First-principles data

compound  space group  functional  result
CsYbP₂O₇  P2₁/c  r2SCAN meta-GGA  slope of ln(magnetic moment) vs. ln(volume) 0.01; modulus of hydrostatic compression 43.2 GPa
K3Er3ZrSe8  R-3m  r2SCAN+rVV10  formation energy per atom -1.95 eV per atom
Rb₂K₂CdAs₂  R3̄m  r2SCAN+rVV10  distance to the convex hull 1 meV/atom; cohesive energy 2.09 eV per atom; ρ_calc 3.04 g/cm^3
K₂Zn₃O₄  C2/c  r2SCAN meta-GGA  stiffness matrix element C46 7.7 GPa